DFT results

Calculations on Al on Sn's site next to Nb on Sn's site in rutile SnO2 (P42/mnm) (charge +1, spin 1/2, about Cs symmetry, nucleus: Sn with 6 O at 2.05 to 2.10 Å, 4.63 Å from the atom with the most spin, mean of 2 alike) with HSE (remark: the isotropic part lacks core polarization) yield a smallest-magnitude ¹¹⁹Sn A-tensor principal component of 25.6 MHz, a principal ¹¹⁹Sn hyperfine coupling constant of intermediate magnitude of 30.3 MHz and a largest-magnitude ¹¹⁹Sn A-tensor principal component of 30.4 MHz.